DFT results

| Crystal | Case | Method | Remark | Quadrupole coupling C_Q of ¹¹⁵In [MHz] |
|---|---|---|---|---|
| amorphous InGaZnO₄ with a low mass density of 4.75 g cm⁻³ | In atom (bonded to 6 O at 2.10 to 2.25 Å), pristine, quenched model 6 | HSE06 on r²SCAN geometries | such values missed their lab check, which had only other elements; a learned potential made the glass | -166 |
| amorphous-phase In₂O₃ | In atom (bonded to 5 O at 2.04 to 2.42 Å), pristine, quenched model 2 | HSE06 on r²SCAN geometries | such values missed their lab check, which had only other elements; a learned potential made the glass | 123 |